With ωB97X-D3(BJ), we obtain for the gas-phase protolysis WOF4 + PH3 → WO(PH2)F3 + HF a W-P distance (new bond, first product) of 2.47 Å, a Mayer bond order of the new W-P bond in the first product of 1.06, a q$_{Hirshfeld}$(W) in product 1 of 0.85 e, a new H–F bond length in the second product of 0.93 Å and a Mayer bond order of the second product's new hydrogen–fluorine bond of 0.97.